- W on Ga's site with added H near the interface of amorphous SiO2 on β-Ga2O3(-201), 2.6 Å into the β-Ga2O3 from interface 1: HISS (remark: one site in one model; not checked against measurements) passivation reaction energy (negative if exothermic) exchanging atoms with H2 molecules (Fermi level at mid-gap of β-Ga2O3) -0.37 eV
- H-decorated O vacancy near the interface of amorphous Al₂O₃ on amorphous SiO₂, 5.2 Å into the amorphous Al2O3 from interface 1: HISS (remark: one site in one model; includes a wider rearrangement of the stack; a lower structure may be missing; the passivant doesn't stay bonded at the defect; its depth differs with its charge; not checked against measurements) reaction energy of passivation with H₂ as the atomic reservoir, EF at midgap of amorphous Al₂O₃ (negative if exothermic) -1.16 eV
- N replacing one Si atom near the interface of the Si₃N₄/Si(001) stack after H addition, 9.0 Å into the Si from interface 2: hybrid DFT (HSE06) (remark: one site in one model; the passivant doesn't stay bonded at the defect; not checked against measurements) reaction energy ΔE for passivation with a reservoir of H₂ molecules (Fermi level in the middle of the silicon band gap, negative when exothermic) -0.73 eV
- N_O-H complex near the a-Al₂O₃/a-InGaZnO₄ interface, 6.5 Å into the amorphous InGaZnO4 from interface 1: HISS (remark: one site in one model; includes a wider rearrangement of the stack; an unsure charge correction; its depth differs with its charge; the passivant doesn't stay bonded at the defect; not checked against measurements) reaction energy of passivation with H₂ as the atomic reservoir, EF at midgap of amorphous InGaZnO₄ (negative if exothermic) -1.34 eV
- F on N's site with added H near the interface of Al2O3 on GaN(0001), 4.7 Å into the GaN from interface 1, the Ga face, (0001), of GaN against Al2O3: hybrid DFT (HSE06) (remark: one site in one model; not checked against measurements) defect passivation energy with a reservoir of H₂ molecules and a mid-gap Fermi level in GaN (negative for an exothermic reaction) 0.75 eV
- C on Si's site with added H near the interface of nitrided SiO2 on the polar faces of 4H-SiC, 5.8 Å into the 4H-SiC from interface 1, the Si face, (0001), of 4H-SiC against nitrided SiO2: DFT (r2SCAN) (remark: one site in one model; not checked against measurements) passivation energy (negative if exothermic) relative to molecular H₂, for EF at the 4H-SiC mid-gap 0.15 eV
- N on O's site with added H near the interface of amorphous SiO2 on amorphous InGaZnO4 (model 2), 6.4 Å into the amorphous InGaZnO4 from interface 1: hybrid DFT (HSE06) (remark: one site in one model; includes a wider rearrangement of the stack; an unsure charge correction; its depth differs with its charge; not checked against measurements) reaction energy of passivation with H₂ as the atomic reservoir, EF at midgap of amorphous InGaZnO₄ (negative if exothermic) -1.70 eV
- defect complex V_O + 2 H near the heterointerface of an amorphous La₂O₃ film on amorphous SiO₂, 0.5 Å into the amorphous La2O3 from interface 1: HISS (remark: one site in one model; a nearby site is lower; a lower state of another sort isn't counted; includes a wider rearrangement of the stack; a lower structure may be missing; the passivant doesn't stay bonded at the defect; an unsure charge correction; not checked against measurements) reaction energy of passivation with H₂ as the atomic reservoir, EF at midgap of amorphous La₂O₃ (negative if exothermic) -2.13 eV
- H-decorated V_Si near the Si₄O₅N₂/Si(001) interface, 3.4 Å into the Si from interface 1: hybrid DFT (HSE06) (remark: one site in one model; a nearby site is lower; a lower state of another sort isn't counted; a broken-symmetry spin state; not checked against measurements) reaction energy ΔE for passivation with a reservoir of H₂ molecules (Fermi level in the middle of the silicon band gap, negative when exothermic) -1.01 eV
- C on Si's site with added H near the interface of HfO2 on Si(001), 3.2 Å into the Si from interface 1, the upper (001) face of Si against HfO2: hybrid DFT (HSE06) (remark: one site in one model; the passivant doesn't stay bonded at the defect; its depth differs with its charge; not checked against measurements) reaction energy ΔE for passivation with a reservoir of H₂ molecules (Fermi level in the middle of the silicon band gap, negative when exothermic) -0.58 eV
- •In≡P2O dangling bond with an added H, near the HfO₂/InP(001) interface with In termination, 1.0 Å into the InP from interface 2, the lower cation-terminated (001) face of InP against HfO2: HISS (remark: one site in one model; a lower structure may be missing; not checked against measurements) defect passivation energy with a reservoir of H₂ molecules and a mid-gap Fermi level in InP (negative for an exothermic reaction) 1.05 eV
- defect complex V_O + 2 H near the heterointerface of an amorphous HfO₂ film on amorphous InGa₃Zn₂O₈, 0.7 Å into the amorphous InGa3Zn2O8 from interface 1: hybrid DFT (HSE06) (remark: one site in one model; a nearby site is lower; a lower state of another sort isn't counted; a lower structure may be missing; the passivant doesn't stay bonded at the defect; includes a wider rearrangement of the stack; not checked against measurements) reaction energy of passivation with H₂ as the atomic reservoir, EF at midgap of amorphous InGa₃Zn₂O₈ (negative if exothermic) -3.98 eV